First-principles data

According to DD-RSH-CAM, Ce on Si's site in diamond cubic Si in Fd-3m has a nearest-neighbour Ce–Si distance, charge state +1 of 2.75 angstrom, a magnitude of the Ce displacement from its lattice site for defect charge +1 of 1.16 angstrom, a nearest-neighbour Ce–Si distance, charge state 0 of 2.77 angstrom, a magnitude of the Ce displacement from its lattice site for defect charge 0 of 1.13 angstrom, a nearest-neighbour Ce–Si distance, charge state -1 of 2.78 angstrom and a magnitude of the Ce displacement from its lattice site for defect charge -1 of 1.11 angstrom.